Computed values

formula & symmetry & functional & result \\
\hline
Cu$_{5}$As & Cmmm, no. 65 & r²SCAN & mean Bader basin volume (Cu) 11.4 Å³; mean Bader basin volume (As) 16.5 Å³ \\
CaNi4Ir & Cmmm & r²SCAN & mean Bader basin volume (Ca) 12.2 Å³; mean Bader basin volume (Ni) 12.9 Å³; mean Bader basin volume (Ir) 20.9 Å³ \\
Ba3Gd2O7 & I4/mmm & r²SCAN & mean Bader basin volume (Ba) 25.3 Å³; mean Bader basin volume (Gd) 13.1 Å³; mean Bader basin volume (O) 15.9 Å³ \\
IrIn8Bi2 & P-1 & r²SCAN & mean Bader basin volume (Ir) 24.8 Å³; mean Bader basin volume (In) 25.2 Å³; mean Bader basin volume (Bi) 36.8 Å³ \\